First-principles data

Formula, Space group, Theory, D_calc [g/cm^3], Energy relative to the most stable decomposition products [meV atom⁻¹], Atomization energy per atom [eV atom⁻¹], D(E_F) [per eV per atom]
InNb6Se2S6, P-3, r2SCAN+rVV10, 5.96, 31, 5.62, 0.19